Q: What does r²SCAN give for Sr2Pd2Ge3 (strontium palladium germanide) (Cmcm, #63)?
A: The NN Ge–Ge separation is 2.48 Å, the shortest Pd–Ge distance is 2.61 Å and the shortest Sr–Ge distance is 3.11 Å.

Task: estimate the r²SCAN result for YScCu2As4 (yttrium scandium copper arsenide) (P4mm, #99).
Answer: shortest Cu–As distance 2.48 Å, NN As–As separation 2.71 Å, shortest Sc–As distance 2.87 Å and shortest Y–As distance 2.92 Å

Task: estimate the r2SCAN+rVV10 result for FeNb4V3Se20 (iron niobium vanadium selenide) (Pm, #6).
Answer: NN Se–Se separation 2.36 Å, shortest Fe–Se distance 2.42 Å, shortest V–Se distance 2.43 Å and shortest Nb–Se distance 2.63 Å

Q: What does r²SCAN give for the Ni-Ag-Al compound NiAg3Al6 (Pnnm, #58)?
A: The shortest Ni–Al distance is 2.43 Å and the shortest Ag–Al distance is 2.61 Å.

Task: estimate the r2SCAN+rVV10 result for C12H15O2S4Sb (P-1, #2).
Answer: shortest H–C distance 1.08 Å, shortest C–O distance 1.31 Å, NN C–C separation 1.39 Å, shortest C–S distance 1.66 Å and shortest Sb–C distance 2.17 Å

Q: What does r²SCAN give for VFe5Si2 (vanadium iron silicide) (R-3m, #166)?
A: The shortest V–Fe distance is 2.38 Å, the shortest Fe–Si distance is 2.40 Å and the NN Fe–Fe separation is 2.43 Å.

Q: What does r²SCAN give for K4LiCu3F12 (potassium lithium copper fluoride) (Im-3m, #229)?
A: The shortest Cu–F distance is 1.89 Å, the shortest Li–F distance is 2.10 Å and the shortest K–F distance is 2.82 Å.

Q: What does r2SCAN+rVV10 give for YBi3S6 (P21/m)?
A: The shortest Bi–S distance is 2.63 Å and the shortest Y–S distance is 2.81 Å.

Q: What does r2SCAN+rVV10 give for SrCdIn2Cl6 (P4mm)?
A: The shortest Cd–Cl distance is 2.46 Å, the shortest Sr–Cl distance is 2.76 Å and the shortest In–Cl distance is 3.18 Å.

Task: estimate the r²SCAN result for the Sc-Ga compound ScGa (Cmmm, #65).
Answer: NN Ga–Ga separation 2.67 Å and shortest Sc–Ga distance 2.94 Å

Q: What does r²SCAN give for NaC3O3 (Fddd, #70)?
A: The shortest C–O distance is 1.24 Å and the shortest Na–O distance is 2.45 Å.

Task: estimate the r²SCAN result for La10In3Te3 (lanthanum indium telluride) (P-62m, #189).
Answer: shortest La–Te distance 3.22 Å, NN La–La separation 3.26 Å and shortest La–In distance 3.27 Å